Q: What does DFT (PBE) give for the (100) surface plane of orthorhombic IrNiGe$_{2}$ (iridium nickel germanide) [#31] (3.6 Å thick)?
A: The mean nearest-neighbour (NN) spacing is 2.415 Å, the film thickness t from the outermost nuclear positions is 2.581 Å and the shortest interatomic distance is 2.415 Å.

Q: What does DFT (PBEsol) give for the lithium gold aluminum arsenide Li2AuAlAs2 [R3m, No. 160]?
A: The a is 4.267 Å, the cell parameter along the c axis is 20.77 Å, the D$_{calc}$ is 5.896 g/cm³, the mean nearest-neighbour (NN) spacing is 2.505 Å and the shortest interatomic distance is 2.410 Å.

Task: estimate the DFT (r2SCAN) result for Cd2Al3GaS8 [C2] (remark: doubtful).
Answer: harmonic mean of the directional hole effective masses 1.220 m_0

Q: What does DFT (PBE) give for monoclinic FeTi$_{2}$S$_{4}$ (iron titanium sulfide) [#12]?
A: The cell volume per atom is 15.6 A^3/atom.

Q: What does AM05 give for a neutral nickel vacancy (V$_\text{Ni}$) (16-fold site) in C15b ZrNi$_{5}$ (calculated in a cell of 24 atoms)?
A: The total spin moment m$_{s}$ of the cell is 0.765 Bohr magnetons and the largest local magnetic moment (spin contribution) is 0.142 Bohr magnetons.

Task: estimate the BLYP result for hexagonal Ba$_{2}$PtAuAs$_{2}$ (barium platinum gold arsenide) [#187] (remark: doubtful).
Answer: electronic DOS in a window of about ±0.4 eV centered on the Fermi energy 0.321 states/eV per atom

Q: What does DFT (r2SCAN) give for tetragonal W$_{7}$Ta intermetallic [#115]?
A: The electronic DOS in a window of about ±0.4 eV centered on the Fermi energy is 0.436 states/eV per atom.

Q: What does DFT (PBEsol) give for the (100) surface of NbS2 [P42/mnm] (15.0 Å film)?
A: The surface energy γ is 0.55 J m⁻².

Q: What does rSCAN give for monoclinic InGaAlPAs$_{2}$ [#6]?
A: The calculated band gap is 1.17 eV.

Q: What does DFT (r2SCAN) give for B2 MgAu [#221]?
A: The electronic DOS in a window of about ±0.4 eV centered on the Fermi energy is 0.266 states/eV per atom.

Task: estimate the optB88-vdW result for the (11-20) surface of TaNbC [P3m1] (6.3 Å film) (remark: doubtful: it includes the strain energy of another functional's geometry).
Answer: surface energy γ 3.46 J m⁻²

Q: What does revPBE+D3(BJ) give for monoclinic Sn$_{3}$GeSe$_{8}$ [#10] (remark: doubtful)?
A: The harmonic mean of the directional hole effective masses is 0.446 m_0.

Task: estimate the DFT (PBEsol) result for the (001) surface plane of FeB-type MnB [#62] (6.1 Å thick).
Answer: mean nearest-neighbour (NN) spacing 1.916 Å, film thickness t from the outermost nuclear positions 4.910 Å and shortest interatomic distance 1.706 Å

Task: estimate the DFT (PBEsol) result for the (100) surface plane of orthorhombic GeTiO$_{4}$ [#65] (12.8 Å thick).
Answer: electron affinity 6.03 eV

Q: What does DFT (PBEsol) give for iron on the gallium site (Fe$_\text{Ga}$) (next to 3 P and 1 Sb) in monoclinic Ga$_{5}$P$_{2}$As$_{2}$Sb [#8] (sublattice concentration 1/15) (remark: doubtful: the moment doesn't fit the electron count, so bands are partly filled on this k-mesh)?
A: The total spin moment m$_{s}$ of the cell is 3.999 Bohr magnetons and the largest local magnetic moment (spin contribution) is 2.914 Bohr magnetons.

Task: estimate the SevenNet-l3i5 (machine-learned potential) result for the (100) surface plane of orthorhombic Pt$_{2}$GeSi [#51] (9.8 Å thick).
Answer: surface energy γ 0.69 J m⁻²

Q: What does DFT (LDA) give for a 2D slab of Janus PtSSe (5-layer)?
A: The WF is 4.40 eV.

Q: What does DFT (PBE) give for the (11$\bar{2}$0) surface plane of rhombohedral Hg$_{2}$STe [#160] (6.5 Å thick)?
A: The electron affinity is 4.39 eV.

Q: What does HSE06@PBE give for neutral silicon on the germanium site (Si$_\text{Ge}$) in rhombohedral Ge$_{3}$Si$_{3}$N$_{8}$ [#166] (calculated in a cell of 28 atoms)?
A: The calculated largest energy gap near the Fermi level is 2.860 eV and the calculated E$_{LUMO}$ − E$_{HOMO}$ is 2.860 eV.

Q: What does MACE-MPA-0 (machine-learned potential) give for the (010) surface plane of orthorhombic PtNiGeSi [#26] (17.9 Å thick)?
A: The surface energy γ is 1.52 J m⁻².

Q: What does DFT (PBEsol) give for the (11$\bar{2}$0) surface plane of rhombohedral Cd$_{2}$SeTe [#160] (4.5 Å thick)?
A: The mean nearest-neighbour (NN) spacing is 2.619 Å, the film thickness t from the outermost nuclear positions is 2.978 Å and the shortest interatomic distance is 2.569 Å.

Q: What does DFT (LDA) give for trigonal TiCoGe (titanium cobalt germanide) [#157] (remark: doubtful: it includes the strain energy of another functional's geometry)?
A: The formation enthalpy is -0.69 eV/atom.

Q: What does HSE03 give for wurtzite CdO [#186]?
A: The calculated band gap is 0.90 eV.
In the lab, CdO (phase not stated) shows a band gap of 0.84 eV (100 K, indirect, thermoreflectance).

Task: estimate the DFT (PBEsol) result for MnIrGe2 [P6/mmm].
Answer: electronic DOS in a window of about ±0.4 eV centered on the Fermi energy 0.516 states/eV per atom, spin polarization ratio near the Fermi energy -12.55 % and largest local magnetic moment (spin contribution) 1.830 Bohr magnetons

Q: What does GW (G0W0 from PBEsol) give for rhombohedral Pb$_{2}$TiSnO$_{6}$ (lead titanium tin oxide) [#160]?
A: The calculated band gap is 3.62 eV.

Task: estimate the HSE06+D3(BJ)-ATM result for the (11$\bar{2}$0) surface plane of rhombohedral In$_{4}$GaP$_{5}$ (indium gallium phosphide) [#160] (4.1 Å thick).
Answer: calculated E$_{g}$ (direct) 2.710 eV
Experiment gives bulk Ga0.2In0.8P (alloy, F-43m) a band gap of 1.54 eV (single crystal, 300 K, direct, absorption).

Q: What does DFT (LDA) give for the (11$\bar{2}$0) surface plane of rhombohedral AgAuSSe [#160] (6.0 Å thick)?
A: The WF is 5.54 eV.

Q: What does MACE-MPA-0 (machine-learned potential) give for GeScBiSe2Te2 [Pmm2]?
A: The cell volume per atom is 29.7 A^3/atom.

Task: estimate the WC result for Cl substituting for O (site 4 of 4) in Re3MoO12 [P4/mmm] (1 in 24) (remark: doubtful: it includes the strain energy of another functional's geometry).
Answer: ΔE$_{sub}$ 2.41 eV

Task: estimate the HSE06@PBE result for the (100) surface plane of tetragonal Mg$_{2}$SnSiN$_{4}$ [#82] (11.8 Å thick).
Answer: ionization potential (IP) 5.85 eV

Q: What does DFT (PBEsol) give for a slab cut parallel to the (100) plane of LaCuAl$_{3}$ intermetallic (thickness ~8 Å, Co replacing the outermost Cu atoms)?
A: The WF is 3.91 eV.

Task: estimate the rev-vdW-DF2 result for a 2D slab of rhombohedral GeBi$_{2}$Te$_{4}$ [#166] (number of layers: 1).
Answer: mean nearest-neighbour (NN) spacing 3.036 Å, vertical distance between the top and bottom atoms 11.07 Å and a 4.331 Å